Calculated properties

Calculations on dilute-limit Ti incorporation in Sc₂Zr₃N₄ (space group P3̄m1, #164) with r2SCAN yield a solution energy of Ti of -0.08 eV, an enthalpy of solution of Ti at saturation of 0.20 eV and a V(cell with one Ti solute) − V(pristine cell) of -5.3 Å3.
With r2SCAN, we obtain for dilute-limit Ti incorporation in Nb₂GaC MAX phase (space group P6₃/mmc, #194) a solution energy of Ti of -1.41 eV, an enthalpy of solution of Ti at saturation of 0.00 eV and a V(cell with one Ti solute) − V(pristine cell) of 0.3 Å3.
Calculations on dilute-limit Ti incorporation in Co₃Pd (space group P6₃/mmc, #194) with r2SCAN yield a solution energy of Ti of -0.90 eV, an enthalpy of solution of Ti at saturation of 2.02 eV and a V(cell with one Ti solute) − V(pristine cell) of 4.5 Å3.
With r2SCAN, we obtain for dilute-limit Ti incorporation in Zr₃N (space group R3̄c, #167) a solution energy of Ti of 0.23 eV, an enthalpy of solution of Ti at saturation of 0.38 eV and a V(cell with one Ti solute) − V(pristine cell) of -5.0 Å3.
Calculations on a dilute Ti solute in Zr2Mo2C3 (space group C2/m) with r2SCAN yield a solution energy of Ti of -1.22 eV, an enthalpy of solution of Ti at saturation of 0.64 eV and a V(cell with one Ti solute) − V(pristine cell) of -4.0 Å3.
With r2SCAN, we obtain for dilute-limit Ti incorporation in Co₄Ir₃ (space group Immm, #71) a solution energy of Ti of -2.34 eV, an enthalpy of solution of Ti at saturation of 0.93 eV and a V(cell with one Ti solute) − V(pristine cell) of 5.6 Å3.
With r2SCAN, we obtain for dilute-limit Ti incorporation in Nb₃AlC (space group Cmcm, #63) a solution energy of Ti of -0.45 eV, an enthalpy of solution of Ti at saturation of 0.17 eV and a V(cell with one Ti solute) − V(pristine cell) of -1.7 Å3.
Calculations on a dilute Ti solute in Nb3B4 (space group Immm) with r2SCAN yield a solution energy of Ti of -2.03 eV, an enthalpy of solution of Ti at saturation of 0.07 eV and a V(cell with one Ti solute) − V(pristine cell) of -1.8 Å3.